{"formula": "fivefold-coordinated site on the α-AlF3 (01-12) surface", "case": "reaction Al* + 3 F* + Zn(C2H5)2(g) → Al vacancy + AlF2(C2H5)(g) + ZnF(C2H5)(g) at a top Al atom (originally bonded to 5 F), 1.92 nm² cell", "xc": "rev-vdW-DF2//r2SCAN+rVV10", "remark": "r2SCAN+rVV10 missed its lab check on which materials etch", "overall reaction energy per atom removed [eV]": 5.25}
{"formula": "fluorinated m-HfO2(-111), F areal density 18.3 × 10¹⁴ cm⁻²", "case": "reaction Hf* + 4 F* + Zn(C2H5)2(g) → Hf vacancy + HfF3(C2H5)(g) + ZnF(C2H5)(g) at a top Hf atom (originally bonded to already come out onto the surface, 6.3 Å from its site, and has 6 F), in a rebuilt form of the surface, 1.31 nm² cell", "xc": "ωB97M-V//r2SCAN+rVV10", "remark": "r2SCAN+rVV10 missed its lab check on which materials etch; the surface has many rebuilt forms, and lower ones may exist; the surface is metastable, as it has a lower form", "overall reaction energy per atom removed [eV]": 3.98}
{"formula": "MgF2 (110) surface", "case": "reaction Mg* + 2 F* + 2 SiBr4(g) → Mg vacancy + MgBr2(g) + 2 SiFBr3(g) at a top Mg atom (originally bonded to 5 F), 1.58 nm² cell", "xc": "RPBE//r2SCAN+rVV10", "remark": "r2SCAN+rVV10 missed its lab check on which materials etch", "overall reaction energy per atom removed [eV]": 2.94}
{"formula": "NiF2 (110) surface", "case": "reaction Ni* + 2 F* + 2 CH4(g) → Ni vacancy + Ni(CH3)2(g) + 2 HF(g) at a top Ni atom (originally bonded to 5 F), 1.20 nm² cell", "xc": "HSE06-D3(BJ)//r2SCAN+rVV10", "remark": "r2SCAN+rVV10 missed its lab check on which materials etch; another spin state is close in energy", "overall reaction energy per atom removed [eV]": 7.79}
{"formula": "bulk HfF4", "sg": "C2/c", "case": "etch reaction HfF4(s) + CH4(g) → HfF3(CH3)(g) + HF(g)", "xc": "rev-vdW-DF2//r2SCAN+rVV10", "remark": "only r2SCAN+rVV10 has a lab check's verdict", "overall reaction energy per atom removed [eV]": 4.18}
{"formula": "five-coordinate site of ScF3(100)", "case": "reaction Sc* + 3 F* + CO(g) → Sc vacancy + ScF3(CO)(g) at a top Sc atom (originally bonded to 5 F), 1.62 nm² cell", "xc": "HSE06-D3(BJ)//r2SCAN+rVV10", "remark": "not checked against measurements; the vacancy's form may be peculiar to r2SCAN+rVV10", "overall reaction energy per atom removed [eV]": 5.25}
{"formula": "five-coordinate site of GaF3(01-12)", "case": "reaction Ga* + 3 F* + 2 Ga(NMe2)3(g) → Ga vacancy + 3 GaF(NMe2)2(g) at a top Ga atom (originally bonded to 5 F), 2.01 nm² cell", "xc": "r2SCAN+rVV10", "remark": "this method missed its lab check on which materials etch", "overall reaction energy per atom removed [eV]": 4.06}
{"formula": "bulk Ga2O3", "sg": "C2/m", "case": "etch reaction 1/2 Ga2O3(s) + 3 CH3OH(g) → Ga(OCH3)3(g) + 1.5 H2O(g)", "xc": "ωB97M-V//r2SCAN+rVV10", "remark": "only r2SCAN+rVV10 has a lab check's verdict", "overall reaction energy per atom removed [eV]": 2.03}